[LDA] InSc₂N₃ in P3m1, no. 156: unit cell dimension a = 3.443 angstrom, lattice constant c = 8.339 angstrom
[PBE+D3(BJ)] ordered InSe₀.₅S₀.₅ in P3̄m1, no. 164: conduction-band effective mass = 0.10 m0
[HSE06+D3(BJ)] GaAlS₃ in P1̄, no. 2: calculated largest eigenvalue gap in the neighborhood of the Fermi level = 2.517 eV, calculated E_LUMO − E_HOMO = 2.517 eV
[PET-OMat-S (machine-learned potential)] InGa₂Al₂As₅ in R3m, no. 160: cell volume per atom = 25 Å³/atom
[PBEsol] zinc-blende GaP (110) surface, 11.5-Å-thick slab: EA = 4.3 eV [observed: electron affinity = 3.45 eV (single crystal, (110) face, cleaved surface, approximate preliminary value, photoemission)]
[BLYP] Ta₃SiC₄ in P4̄3m, no. 215 (remark: doubtful: it includes the strain energy of another functional's geometry): energy relative to the composition-weighted average of SiC and TaC in their F4̄3m forms = 255.9 meV atom⁻¹
[PBE] SnPb₂S₃ (110) surface in I4/mmm, no. 139, 8.9-Å-thick slab: surface energy = 0.2 J/m²
[r²SCAN] Na₃Ag₂Cl₅ in C2/m, no. 12, Li_Na (site 1 of 2), 1 of 9 replaced (remark: doubtful: it includes the strain energy of another functional's geometry): substitution energy E_sub = 0.2 eV
[PBE] CaMgS₂ (101̄0) surface in R3̄m, no. 166, 5.6-Å-thick slab: surface energy = 0.8 J/m²
[HSE06@PBE] Hf2ZrSe6 in C2/m, sheet, 1 layer: EA = 4.7 eV
[LDA] Mn₂PtNi (110) surface in Pmmm, no. 47, 8.3-Å-thick slab (remark: doubtful): DOS near EF (about ±0.2 eV) = 1.298 states/eV per atom
[r²SCAN] CsCl-type CoAl: DOS near EF (about ±0.2 eV) = 0.353 states/eV per atom